First-principles data

When a half-Heusler LiCdAs(110) slab in F-43m (top layer LiCdAs, then LiCdAs, from the bulk band edges) is calculated with DFT (r2SCAN), the ionization energy is 4.32 eV.
We ran r2SCAN with HSE06 band edges on Ca on Y's site in Y2S3 in Pnma (site 4c at 0.19 0.25 0.5, in the growth that favours it most) (remark: further charges may be stable) and found that its formation energy with the Fermi level at midgap is 0.74 eV.
We ran r2SCAN+rVV10 with HSE06 band edges on Nb on Sn's site in ZnSnSbAs in Cc and found that its zero-phonon transition energy for hole capture by the q = -1 defect is 0.33 eV, its relaxation energy for hole capture in charge state -1 is 0.08 eV, its vertical emission energy for radiative hole capture by the -1 state is 0.24 eV and its spectral width of the emission at T = 300 K (h⁺ capture, initial q = -1) is 0.16 eV.
When Ga on Ge's site in ZnGa2GeN4 in I-42m is calculated with hybrid DFT (HSE06) (remark: further charges may be stable), the (0/1−) CTL above the VBM is 0.31 eV and the (0/1−) CTL below the CBM is 2.68 eV.
We ran DFT (r2SCAN) on the (-111) surface of CuB2S4O16 in P-1 (ending in 2 O over B, from the bulk band edges) and found that its electron affinity χ is 6.49 eV.
We ran r2SCAN+rVV10 on a tetragonal Eu<sub>4</sub>As<sub>2</sub>O(103) slab in I4/mmm (top layer a half-occupied layer of Eu, then As) and found that its surface energy γ is 0.87 J m-2.
We ran DFT (r2SCAN) on the (103) surface of Li2U3O7(PO4)2 in I41/amd (ending in O over Li, UO3 (out of U2O5), O, P, O, UO2 (out of U2O5), O, OP and UO4) and found that its occupied surface-state level above the bulk VBM is 0.58 eV, its surface LUMO depth below the bulk conduction band minimum is 1.17 eV and its azimuthally averaged tensile surface stress is 0.3 N/m.
When a monoclinic RhSiTe(010) slab in P2<sub>1</sub>/c (top layer Si, then Te) is calculated with DFT (r2SCAN), the perpendicular relaxation of the outermost silicon atoms away from the slab's central plane is -0.12 angstrom.